{"compound": "Al₂Ge₂MgN₄", "space_group": "P-3m1", "method": "r2SCAN+rVV10", "volume [Å³ per atom]": 12.2}